Computed values

[GGA-PBEsol] BaCl2 in Pnma, -3.6% biaxial strain in the (001) plane: energy relative to the unstrained cell = 13.14 meV/atom, mean in-plane stress, positive in tension = -2.084 GPa
[MACE-MPA-0 (machine-learned potential)] Zn2SiGeN4 in Pc, -2% biaxial strain in the (001) plane: energy relative to the unstrained cell = 9.722 meV/atom, mean in-plane stress, positive in tension = -6.955 GPa
[MACE-MPA-0 (machine-learned potential)] Sn2Ge3Si3 in Cm, +2% uniaxial strain along [100]: energy relative to the unstrained cell = 2.896 meV/atom, uniaxial stress, positive in tension = 1.855 GPa
[Tersoff (force field)] CSi9 in Cm, monoclinic, -3.6% uniaxial strain along [001]: energy relative to the unstrained cell = 14.36 meV/atom, uniaxial stress, positive in tension = -7.223 GPa
[GGA-PBE] Ga5AlAs6 in Cm, monoclinic, +0.5% biaxial strain in the (001) plane: energy relative to the unstrained cell = 0.440 meV/atom, mean in-plane stress, positive in tension = 0.605 GPa
[rSCAN] B2 TaMo, +5.4% shear strain between [001] and [110] (remark: doubtful): energy relative to the unstrained cell = 8.787 meV/atom
[GFN1-xTB (tight binding)] ordered Si0.5Ge0.5 in P-6m2, hexagonal, -1.6% uniaxial strain along [11-20]: energy relative to the unstrained cell = 2.202 meV/atom, uniaxial stress, positive in tension = -1.903 GPa
[MACE-MPA-0 (machine-learned potential)] V6GaGe in Pm-3, +1% biaxial strain in the (001) plane: energy relative to the unstrained cell = 1.192 meV/atom, mean in-plane stress, positive in tension = 1.540 GPa